First-principles data

When NiDy2Si2(011) surface (space group Immm, No. 71) is calculated with r2SCAN, the E_surf is 1.23 J m⁻².